First-principles data

Task: estimate the r2SCAN+U result for Fe2Tl2O7 (R-3m).
Answer: Fermi-level density of states 0.13 per eV per atom

Q: What does r2SCAN+rVV10 give for IrLa4Se2S (P2/m)?
A: The Fermi-level density of states is 0.63 per eV per atom.

Q: What does r2SCAN meta-GGA give for Ga2Rh3La5 (I2_13)?
A: The Fermi-level density of states is 1.08 per eV per atom.

Task: estimate the r2SCAN+rVV10 result for ZnCu2GeTe3S (Cm).
Answer: Fermi-level density of states 0.013 per eV per atom

Task: estimate the r2SCAN meta-GGA result for InZnAu6 (P4/mmm).
Answer: Fermi-level density of states 0.32 per eV per atom

Q: What does r2SCAN meta-GGA give for Ga3W4Sc2C3 (C2/c)?
A: The Fermi-level density of states is 0.42 per eV per atom.

Q: What does r2SCAN meta-GGA give for Pd2BaSi (P6_3/mmc)?
A: The Fermi-level density of states is 0.57 per eV per atom.

Q: What does r2SCAN meta-GGA give for BiSn3Pd4Sr2 (P-4m2)?
A: The Fermi-level density of states is 0.48 per eV per atom.